Computed values

At the DFT (r2SCAN) level, Ba3SnF2 (space group Cmcm) (at 1 GPa) shows an average volume per atom of 32.1 Å³ per atom.